First-principles data

BaAu4As2 (C2/m, no. 12) was studied in DFT-HSE06 (remark: doubtful: it includes the strain energy of another functional's geometry), where its E_f equals -0.33 eV per atom.